DFT results

compound & theory & rms displacement along one axis at 0 K (Ho) [Å] & rms displacement along one axis at 0 K (Au) [Å] & rms displacement along one axis at 0 K (Sn) [Å] \\
\hline
MgAgAs-type HoAuSn & r2SCAN & 0.033 & 0.033 & 0.035 \\